First-principles data

- orthorhombic SnS (space group #62), +2.4% biaxial strain in the (100) plane, other dimensions held: HSE06@PBE calculated energy gap 1.71 eV; vs experiment: unstrained SnS (Pnma): band gap = 1.09 eV (300 K, indirect)
- GeSi5C6 (space group #156), on the lattice of SnSi5C6: optB88-vdW calculated energy gap 1.88 eV